[vdW-DF-cx] rock-salt NaCl (space group Fm-3m), (001) surface, 5.6 Å film: ionization energy = 6.56 eV; vs measured: NaCl (Fm-3m): ionisation energy = 8.54 eV (photoelectric threshold)
[DFT (PBEsol)] BaTeS₂ (100) surface (space group P4̄2₁m), 14.4-Å-thick slab: surface formation energy = 0.39 J/m^2
[DFT (PBEsol)] Fe₃PdPt₃Ni₅ (space group Pmmm), Ni-site Cu (Cu_Ni) (site 1 of 3), dopant: Cu, 10%: density of states N(E) averaged over approximately EF ± 0.4 eV = 0.959 states/eV per atom, spin polarization P close to the Fermi level = -48.62 %, net magnetic moment of the simulation cell (spin only) = 26.88 μ_B, largest local spin magnetic moment μ_spin = 3.079 μ_B
[DFT (PBEsol)] W₂MoSi₆ (110) surface (space group I4/mmm), 9.1-Å-thick slab: WF = 4.39 eV
[DFT (PBE)] Sn3GeF8 (space group C2): hole effective mass mh* harmonically averaged over directions = 1.914 m_e
[DFT (PBE)] Mg2AlIn (space group P2/m), neutral Al vacancy, 32-atom cell, from the pure elements (remark: doubtful: it includes the strain energy of another functional's geometry): formation energy = 0.42 eV
[DFT (LDA)] Cd₂Sn₂GeO₈ (space group P1̄), Sn-site Sb (Sb_Sn), sublattice concentration 1/4: computed max. energy gap near EF = 0.591 eV, computed highest occupied to lowest unoccupied eigenvalue gap = 0.000 eV
[vdW-DF2] RhCuAl₄ (space group I422): density of states N(E) averaged over approximately EF ± 0.4 eV = 0.423 states/eV per atom
[DFT (PBEsol)] chalcopyrite AgGaS2 (space group I-42d), (110) surface, 10.0 Å film: nearest-neighbor distance averaged over all atoms = 2.300 angstrom, vertical distance between the film's topmost and bottommost nuclei = 9.057 angstrom, min. internuclear distance = 2.168 angstrom
[DFT (PBE)] GeSiC2 (space group P-4m2), In substituting for Ge, 1 in 8: substitution energy E_sub = 2.66 eV
[PET-OMat-S+D3(BJ) (machine-learned potential)] BiSbSe₂Te (space group R3m), 2D sheet, 1 ML: cleavage energy Ecl = 0.37 J/m^2
[DFT (PBE)] 211 MAX phase Nb₂AlC, neutral native C interstitial (Cᵢ), -0.75% biaxial strain in the (0001) plane of the ordered structure, 32-atom supercell: density of states N(E) averaged over approximately EF ± 0.4 eV = 0.377 states/eV per atom
[DFT (PBEsol)] cubic SrTiO₃ (space group Pm3̄m), Ti-site In (In_Ti), dopant: In, 14.3%: cell parameter a = 3.929 angstrom, mean distance between the dopant and its 6 nearest neighbours = 2.089 angstrom, relative variation of the volume per atom = 3.274 %
[DFT (PBE)] ScCo₂ (space group Fd3̄m), neutral H in an interstitial position (Hᵢ), cell size N_atoms = 24: largest displacement magnitude among host-lattice atoms = 0.083 angstrom
[DFT (r2SCAN)] TaN (space group P-3m1), neutral O interstitial, 36-atom cell: density of states N(E) averaged over approximately EF ± 0.4 eV = 0.277 states/eV per atom
[DFT (r2SCAN)] BiCrS₂Br₂ (space group Pmm2): net magnetic moment μ = 0.50 μB per atom